Simulation summary

r2SCAN ΔSCF on r2SCAN+rVV10 geometries gives an F atom (bonded to 2 Zr of the surface) of reacted ClF3 (split into ClF (on O and Zr) and 2 × F (on Zr)) on pristine monoclinic ZrO2(-111) (0.75 nm⁻² coverage) (remark: not checked against measurements; other products may be lower) a core-level F 1s binding-energy shift (relative to F bonded to Cl in gaseous ClF3, a mean over 3 such atoms) of -3.54 eV, an initial-state part of the F 1s shift (relative to F bonded to Cl in gaseous ClF3, a mean over 3 such atoms) of -2.20 eV and a final-state (screening) part of the F 1s shift (relative to F bonded to Cl in gaseous ClF3, a mean over 3 such atoms) of -1.34 eV.

r2SCAN ΔSCF on r2SCAN+rVV10 geometries predicts that an F atom (bonded to 2 Zn of the surface) of reacted ClF3 (split into ClF2 (on O and Zn) and F (on Zn)) on fluorinated wurtzite ZnO(10-10) slab, 11.9 F per nm² (0.75 nm⁻² coverage) (remark: not checked against measurements; the surface is metastable, as it has a lower form; other products may be lower) has a core-level F 1s binding-energy shift (relative to F bonded to Cl in gaseous ClF3, a mean over 3 such atoms) of -1.88 eV, an initial-state part of the F 1s shift (relative to F bonded to Cl in gaseous ClF3, a mean over 3 such atoms) of -0.13 eV and a final-state (screening) part of the F 1s shift (relative to F bonded to Cl in gaseous ClF3, a mean over 3 such atoms) of -1.75 eV.

HSE06 ΔSCF on r2SCAN+rVV10 geometries predicts that an F atom (bonded to Si of the surface) of reacted BF3 (split into BF2 (on N and Si) and F (on Si)) on bare β-Si3N4(0001) (coverage 0.67 per nm²) (remark: not checked against measurements; the surface is metastable, as it has a lower form; other products may be lower) has a core-level F 1s binding-energy shift (relative to F bonded to B in gaseous BF3) of -2.98 eV.

r2SCAN ΔSCF on r2SCAN+rVV10 geometries gives an F atom (bonded to W; one of 5 alike) of intact adsorbed WF6 on bare Ge(100), with buckled dimers (p(2×2)) (coverage 0.78 per nm²) (remark: not checked against measurements; partly dissociated, with a bond stretched by over 18%; less sure, as electrons probably drifted into a level that the hole pulls down) a core-level F 1s binding-energy shift (relative to F bonded to W in gaseous WF6) of -3.45 eV and a final-state (screening) part of the F 1s shift (relative to F bonded to W in gaseous WF6) of -2.03 eV.

HSE06 ΔSCF on r2SCAN+rVV10 geometries gives an F atom (bonded to Si, and to Hf of the surface; F-Si 1.80 Å, F-surface Hf 2.19 Å) of intact adsorbed SiF4 on bare monoclinic HfO2(-111) (coverage 0.76 per nm²) (remark: not checked against measurements; at best metastable, as a reacted form is lower) a core-level F 1s binding-energy shift (relative to F bonded to Si in gaseous SiF4) of -3.79 eV.

PBEsol ΔSCF on r2SCAN+rVV10 geometries gives an F atom (bonded to C; one of 5 alike) of intact adsorbed hexafluorobutadiene on Ir(111)-(2×2) with 0.25 ML of O in fcc sites (0.98 nm⁻² coverage) (remark: not checked against measurements; at best metastable, as a reacted form is lower; a bond of the surface opens) a core-level F 1s binding-energy shift (relative to F bonded to C in gaseous C4F6, a mean over 5 such atoms, after adding the adsorbate-free surface's work function) of -2.56 eV.

PBEsol ΔSCF on r2SCAN+rVV10 geometries predicts that an F atom (in C5HF6O2, which has no bond to the surface; bonded to C; one of 6 alike) of reacted hexafluoroacetylacetone (enol) (split into C5HF6O2 (with no bond to the surface) and H (on N)) on AlN(0001) with 75% NH2 and 25% NH3 on the top-layer Al sites (1.00 nm⁻² coverage) (remark: not checked against measurements; the slab has an unscreened polarization field; other products may be lower) has a core-level F 1s binding-energy shift (relative to F bonded to C in gaseous Hhfac, a mean over 6 such atoms) of -2.61 eV.

PBEsol ΔSCF on r2SCAN+rVV10 geometries predicts that an F atom (in F5W; bonded to W; F-W 1.85 Å; one of 3 alike) of reacted WF6 (split into F5W (on Ge and Si) and F (on Si)) on bare Si0.5Ge0.5(100), with buckled dimers (p(2×2)) (coverage 0.82 per nm²) (remark: not checked against measurements; one random arrangement of the alloy; other products may be lower; less sure, as electrons probably drifted into a level that the hole pulls down) has a core-level F 1s binding-energy shift (relative to F bonded to W in gaseous WF6) of -3.38 eV.